Simulation summary

| Formula | Symmetry | Case | Functional | Total magnetic moment per atom [μ_B/atom] | observed |
|---|---|---|---|---|---|
| Rb3Ni2F9 | No. 194 | - | r2SCAN meta-GGA | 0.14 | - |
| Mn5Fe2Ni7 | P4/mmm | +3.6% biaxial strain in the (001) plane | r2SCAN meta-GGA | 2.25 | - |
| VPt3 | No. 194 | magnetic ordering: ferromagnetic | WC | 0.22 | VPt3 (Cu3Au type, Pm-3m): saturation moment per atom 0.0253 μB (atomically ordered) |
| NpPSe | P4/nmm | - | PBEsol+SOC | 1.00 | - |